Calculated properties

binary-encounter-Bethe (BEB) theory on G0W0 levels//ωB97X-D3(BJ) run on gaseous GaMe2(O2CH), name: (formato)dimethylgallium (remark: not checked against measurements) finished: total electron-impact ionization cross section at 100 eV = 14.2 Å², total electron-impact ionization cross section at 200 eV = 11.9 Å², total electron-impact ionization cross section at 500 eV = 7.39 Å², total electron-impact ionization cross section at 1000 eV = 4.63 Å²
binary-encounter-Bethe (BEB) theory on G0W0 levels//ωB97X-D3(BJ) run on gaseous GaH2Me, name: dihydrido(methyl)gallium (remark: not checked against measurements) finished: total electron-impact ionization cross section at 100 eV = 7.10 Å², total electron-impact ionization cross section at 200 eV = 5.73 Å², total electron-impact ionization cross section at 500 eV = 3.55 Å², total electron-impact ionization cross section at 1000 eV = 2.25 Å²
binary-encounter-Bethe (BEB) theory on G0W0 levels//ωB97X-D3(BJ) run on gaseous IO2, name: iodine dioxide (remark: not checked against measurements) finished: total electron-impact ionization cross section at 100 eV = 7.62 Å², total electron-impact ionization cross section at 200 eV = 6.26 Å², total electron-impact ionization cross section at 500 eV = 3.78 Å², total electron-impact ionization cross section at 1000 eV = 2.31 Å²
binary-encounter-Bethe (BEB) theory on Hartree-Fock orbitals with an ωB97M-V threshold run on gaseous Ta(CH2SiMe3)Cl4, name: tetrachloro(trimethylsilylmethyl)tantalum (remark: not checked against measurements) finished: total electron-impact ionization cross section at 100 eV = 28.5 Å², total electron-impact ionization cross section at 200 eV = 22.3 Å², total electron-impact ionization cross section at 500 eV = 12.9 Å², total electron-impact ionization cross section at 1000 eV = 7.79 Å²